DFT results

With r2SCAN with the gap of HSE06, with independent particles, we obtain for tetragonal TaVIr2Ge2 (space group I-42d) a film's extinction coefficient k at 365 nm of 2.55 and a film's refractive index n at 365 nm of 3.50. Calculations on hexagonal Sc2TaAs2N (space group P6_3/mmc) with r2SCAN+rVV10 yield a net moment of 0.0 μB/atom. With r2SCAN, we obtain for monoclinic GaRuO4 (space group P2_1/c) a largest atomic moment of 1.40 μB, a magnetisation of 0.00 T and a lead of parallel spins over the best other order of -157 meV per magnetic atom. With HSEsol, we obtain for monoclinic BaBiO3 (space group C2/m) an energy of formation of -1.9 eV/atom. Calculations on a (11-20) slab of β′-Mg9Si5 with r2SCAN yield a surface energy of 0.9 J/m2. Calculations on orthorhombic Cs5SnAs2P (space group Pnma) with r2SCAN+rVV10 yield a density of 4.49 g/cm³, an energy above competing phases of 3 meV/atom and a cohesive energy of 2.47 eV/atom. With r2SCAN+rVV10, we obtain for tetragonal Bi2InO6 (space group P4_2/mnm) a volume of 14 Å³/atom. With r2SCAN, we obtain for trigonal Cu2ZnTiTe4 (space group P3_1) an energy of formation of -0.5 eV/atom. With r2SCAN, we obtain for a (100) slab of cubic Cs3KGe (space group I-43m) a work function of 2.0 eV. With strained cells' stresses (r2SCAN), we obtain for Ba3AlN3 (space group P21/c) (temperature: 900, bands: hse06, carriers: electrons, doping: 19) a longitudinal modulus, as AMSET was given it of 97 GPa. Calculations on rhombohedral ordered PbZr0.75Ti0.25O3 (space group R3m) with HSE06 (remark: without LO-TO splitting) yield a top optical phonon of 784 cm-1. Calculations on a (100) slab of orthorhombic Ni3Pt13 (space group Amm2) with r2SCAN yield a surface energy of 2.0 J/m2.